Calculated properties

## rock salt VO
PBE0 results
theoretical VBM–CBM gap: 4.0 eV